crystal  system  theory  remark  result
O_i near the a-La2O3/a-SiO2 interface  at a depth of 3.3 Å in amorphous La2O3 from interface 1, bonded to 3 La + 1 O for q = 0 and to 4 La for q = -2  TASK  one site in one model; a metastable level in HSE06; the defect moves or rebonds away from this site; the same calculation in HSE06 missed its lab check  E(0/-1) − EV, with EV of amorphous La2O3 1.30 eV
an O vacancy near the interface of amorphous La2O3 on amorphous HfO2  2.2 Å into the amorphous HfO2 from interface 2, at a site bonded to 4 Hf  DFT-HSE06  one site in one model; the defect moves or rebonds away from this site; not converged with the cell's size; a lower structure may be missing; this method missed its lab check  E(+2/0) − EV, with EV of amorphous La2O3 3.59 eV; separation between the amorphous La2O3 conduction-band edge and the +2/0 trap level, EC − Et 1.14 eV; E(+2/0) − EV, with EV of amorphous HfO2 4.33 eV; separation between the amorphous HfO2 conduction-band edge and the +2/0 trap level, EC − Et 1.22 eV